DFT results

We ran r²SCAN on an O vacancy plus 2 H near the a-SiO2/a-InGaZnO4 heterointerface, model 2 (5.7 Å into the amorphous SiO2 from interface 1) (remark: one site in one model; the passivant doesn't stay bonded at the defect; includes a wider rearrangement of the stack; its depth differs with its charge; the same calculation in HSE06 missed its lab check) and found that its transition level above valence band of amorphous InGaZnO4 (+4/0) is 0.76 eV.